Calculated properties

## gaseous W(O)HBr3
PBE0-D3(BJ) results
electric dipole moment: 0.91 D
highest occupied molecular orbital eigenvalue, ε_HOMO: -8.15 eV
computed frontier orbital energy gap: 3.80 eV
zero-point vibrational correction: 37.1 kJ/mol
standard entropy S° at 298 K: 400 J/(mol K)
harmonic frequency of the strongest IR band: 276 cm⁻¹

## amorphous InGaZnO₄ generated with a cooling rate of 3 K/ps, O atom (bonded to 3 In and 1 Ga at 1.94 to 2.24 Å), defect-free, quenched sample 4
LAK on r2SCAN geometries results
remark: such values missed their lab check; a learned potential made the glass
C_Q (e²qQ/h) of ¹⁷O: 1.33 MHz

## pristine (100) surface of TiN, reaction Hhfac → hfac* + H* (by O-H scission, with the H going to the surface's N; Hhfac = hexafluoroacetylacetone (enol)), 1.16 nm² cell, gas at 10 Pa
transition-state theory on optB88-vdW//r2SCAN+rVV10 results
remark: r2SCAN+rVV10 missed its lab check on sticking probabilities; the product can fall back, so it assumes a further step that takes 1 s
log10(net TOF / s⁻¹) at 150 °C, without competing reactions: -5.8
log10(net TOF / s⁻¹) at 250 °C, without competing reactions: -4.9
log10(net TOF / s⁻¹) at 350 °C, without competing reactions: -4.3
log10(net TOF / s⁻¹) at 450 °C, without competing reactions: -3.8

## polar o-HfO₂ with 25% of the cations replaced by Ce, stress-free, one quasi-random Hf24Ce8O64 cell, uniform polarization reversal through the tetragonal structure
LDA results
remark: not checked against measurements; the tetragonal structure is distorted
polarization switching barrier: 15.5 meV per formula unit
energy difference between the reversed and initial states at fixed dopant positions: -3.1 meV per formula unit
switched charge density along c divided by two (P_s): 41.1 μC/cm2

## biaxially strained H-covered Si(001)-(2×1), ε = −1.5%, reaction SiCl2(g) + H* → SiHCl2* (insertion in a surface bond) at a surface Si atom, 2.29 nm² cell
RPBE//r2SCAN+rVV10 results
remark: not checked against measurements
E_a (relative to the adsorbed state): 0.45 eV
transition-state energy relative to the separated reactants: 0.78 eV
reverse activation energy: 1.85 eV
max(E_j − E_i) over all states i and later states j of the reaction path: 0.78 eV

## periclase (MgO), H interstitial (Hᵢ), charge -1
PBEsol results
onsite force constant Φ_ii of the hydrogen atom along any direction: 10.0 eV/Å²

## first-order saddle point on the gas-phase ligand-exchange pathway from Ga(CH₃)₃ + SiH(CH₃)₃ to GaH(CH₃)₂ + Si(CH₃)₄, singlet path
ωB97X-D3(BJ) results
length of the breaking Ga–C bond: 2.10 Å
Mayer bond order of the breaking Ga–C bond: 0.66
length of the breaking Si–H bond: 1.70 Å
Mayer bond order of the breaking Si–H bond: 0.44
length of the developing gallium–hydrogen bond: 1.66 Å
Mayer bond order of the forming Ga-H bond: 0.43

## C₂H₅* dissociation to CH₃* + CH₂* on Mo₃Si(110)-Si
RPBE//rev-vdW-DF2 results
remark: not checked against measurements
reaction energy with each species adsorbed separately: 0.38 eV

## 4H-SiC, Fe incorporated on the C sublattice (Fe_C), on the 2a site with 4 Si neighbours at a mean 1.89 Å
DD-RSH-CAM results
remark: less sure for a partly filled d or f shell; this method missed its lab check
(-/0) thermodynamic transition level above the valence band edge: 2.95 eV
(-/0) thermodynamic transition level below the conduction band edge: 0.39 eV

## polar orthorhombic (Pca21) ZrO2 with Ca on 3.12% of the cation sites and compensating vacancies on 1.56% of the O sites, (001) film at +1% biaxial strain, one quasi-random Zr31CaO63 cell, single domain, axis 1 the long one and 3 along the polarization as counted from fluorite
r2SCAN+rVV10 results
remark: not checked against measurements
out-of-plane d33,f of a substrate-clamped film: -5.04 pm/V

## a-InGaZnO (In:Ga:Zn = 1:3:2), O atom (bonded to 2 Ga and 1 Zn; 3.99 Å from the defect) at interstitial H (charge -1; as a hydroxyl; nearest metals Zn at 2.6 Å, In at 2.6 Å, In at 2.7 Å, Ga at 3.0 Å and Ga at 3.1 Å)
LAK on r2SCAN geometries results
remark: such values missed their lab check; a learned potential made the glass; metals trap two of the electrons, and in HSE06 such forms are almost never as stable as charge +1
C_Q (e²qQ/h) of ¹⁷O: 5.21 MHz

## In-Zn-O in the amorphous phase (In:Zn at. ratio 1:1), O atom (of those within 4 Å) whose 1s level changes most at an O vacancy (charge +2)
LAK ΔSCF on r2SCAN geometries results
remark: not checked against measurements; a learned potential made the glass; without the cell's charged background, about 0.2 eV higher per unit of positive charge; some sites aren't minima in HSE06; some sites include a lasting rearrangement of the glass
average O 1s binding energy shift of 16 sites with respect to the O average in the defect-free film: 0.29 eV
minimum ΔE_B(O 1s) over 16 sites, referenced to the mean for O in the defect-free film: -0.65 eV
highest O 1s core-level shift among 16 sites, relative to the mean O 1s binding energy of the defect-free film: 1.25 eV
O 1s core-level shift (CLS) from the mean O 1s binding energy of the defect-free film, averaged over the 6 sites with 2 In and 2 Zn nearest neighbours: 0.36 eV
O 1s core-level shift (CLS) from the mean O 1s binding energy of the defect-free film, averaged over the 4 sites with 3 In and 1 Zn nearest neighbours: 0.37 eV

## gaseous MoOCl(OMe), name: chloro(methoxo)oxomolybdenum
binary-encounter-Bethe (BEB) theory on Hartree-Fock orbitals with an ωB97M-V threshold results
remark: not checked against measurements; Hartree-Fock's electronic state may differ from DFT's
total electron-impact ionization cross section at the peak: 12.4 Å²
electron energy at the peak of the ionisation cross section: 84 eV

## polar orthorhombic (Pca21) Hf₀.₅Zr₀.₅O₂ with Gd on 18.8% of the cation sites and compensating vacancies on 4.69% of the O sites, stress-free, one quasi-random Hf13Zr13Gd6O61 cell, single domain, axis 1 the long one and 3 along the polarization as counted from fluorite
PBEsol results
remark: not checked against measurements; the polar phase is strongly distorted; a more distorted form of the stress-free polar phase is lower
elastic constant C11: 307 GPa
elastic constant C22: 360 GPa
elastic constant C33: 349 GPa
elastic constant C23: 131 GPa
elastic constant C13: 106 GPa
elastic constant C12: 132 GPa

## otherwise Cl-covered Si(001)-2×1, reaction GeH2(g) → GeH2* (addition to dangling bonds; the Ge atom bridges the two sites) at the two atoms of one dimer (bare Ge and bare Ge), 2.36 nm² cell
r2SCAN+rVV10 results
smaller of the two new Ge–Ge bond distances in the product structure: 2.41 Å
newly formed Ge–Ge bond length in the product (longer of two): 2.41 Å

## sublimation 1/2 Ga2(C6H14N3)2(Et)4(s) → GaC10H24N3(g), molecular crystal, space group P-1, 1 formula unit per primitive cell
rev-vdW-DF2 results
remark: this method missed its lab check on differences between like compounds; this functional's sublimation energies depend on the pseudopotentials
electronic sublimation energy (no vibrational corrections): 181.8 kJ/mol
latent heat of sublimation at 298 K, estimated by subtracting 2RT from the static energy: 176.8 kJ/mol

## clean (110) facet of W, reaction C5HF6O2* + H2 → Hhfac + H* at a full inhibitor layer of hexafluoroacetylacetone (enol) (bound by Hhfac → C5HO2F6* + ½ H2; 2.0 per nm²), 1.48 nm² cell, gas at 10 Pa
transition-state theory on rev-vdW-DF2//r2SCAN+rVV10 results
remark: r2SCAN+rVV10 missed its lab check on layers' densities and losses; the adsorbed molecule has a nearly broken bond
Arrhenius activation energy E_a with the adsorbed state as initial state, T = 250 °C: 1.26 eV
log10 of the forward rate constant from the adsorbed state (s⁻¹) at 250 °C: 0.6

## wet-etch step in which HBr in water breaks the Ga-P bond of the GaP cluster model Ga(OH)₂(H₂O)-PH₂, 3 further explicit waters, etchant at 1 mol/L, its parts already together, a path on which the metal first binds the new group
PBE0-D3(BJ)/SMD//B3LYP-D4 results
remark: this method missed its lab check; includes the metal's uptake of water; the metal may hold too few waters
G(reactant complex) − G(separated reactants) at 25 °C: -30.9 kJ/mol
Gibbs free energy of the first transition state (Ga-Br bond formation) relative to the separated reactants at 25 °C: -10.5 kJ/mol
free energy of intermediate 1 (bond not yet cleaved, new ligand other than water bound to the metal) at 25 °C with respect to the separated reactants: -54.1 kJ/mol
TS2 free energy vs. free reactants (3 H transfers, 25 °C): 6.6 kJ/mol
Gibbs energy of the 2nd intermediate with respect to the infinitely separated reactants at 25 °C (bond retained, new group other than water coordinated to the metal): -22.7 kJ/mol
relative free energy of the product complex (PC) at 25 °C, with the sum of the isolated reactants set to zero: -41.4 kJ/mol

## dissociative ionization of gas-phase WCl₃(NH₂) by electron impact to give WCl₂(NH₂)⁺ + Cl + 2e⁻
B2GP-PLYP-D3(BJ)//ωB97X-D3(BJ) results
remark: not checked against measurements; a ground state's spin is unsure
reaction threshold energy from thermochemistry at 0 K: 11.41 eV

## F⁻ + RuF(NH₂)⁺ ion-pair channel of gas-phase RuF₂(NH₂) under electron impact
CCSD(T)//ωB97X-D3(BJ) results
remark: not checked against measurements; a ground state's spin is unsure
reaction threshold energy from thermochemistry at 0 K: 9.23 eV

## SiI3 adsorbed on Mo(111)
RPBE//rev-vdW-DF2 results
remark: the same calculation in rev-vdW-DF2 missed its lab check; some starts fell apart, so it may be short-lived
E_f [HI(g)/SiH₄(g)/H₂(g) reference]: -4.13 eV

## a-Ta₂O₅ with an OH site density of 4.7 sites/nm², reaction C3H9OSi* + H2O → C3H10OSi + OH* at a full inhibitor layer of (dimethylamino)trimethylsilane (bound by SiMe3(NMe2) + H* → SiC3H9* + C2H7N; 3.9 per nm²), 1.27 nm² cell
r2SCAN+rVV10 results
remark: this method missed its lab check on layers' densities and losses; one patch of a glass that a learned potential made; the slab has a lower form
activation energy E_a referenced to the adsorbed state: 0.95 eV
transition-state energy relative to the separated reactants: 0.16 eV
reaction energy from the separated reactants to the adsorbed products: -0.40 eV
overall energy change of reaction from isolated reactants to isolated products: 0.66 eV
ΔE_des (gaseous product): 1.05 eV

## the reaction SiCH3* → CH3* + Si* on Ni/Si-terminated NiSi(111)
RPBE//rev-vdW-DF2 results
remark: not checked against measurements
reaction energy with each species adsorbed separately: -0.22 eV

## water-induced splitting of the Si–N linkage of Si(NH₂)(OH)₂-NH₂ (a molecular model of silicon nitride) in aqueous media, 3 further explicit waters, in pure water, a second alternative to the lowest path found, associative path
ωB97M-V/SMD//B3LYP-D4 results
remark: this method missed its lab check; ωB97M-V's Si-N barriers are far below those from measured etch rates
Gibbs free energy barrier at 25 °C (largest rise from the reactants or any preceding minimum): 61.7 kJ/mol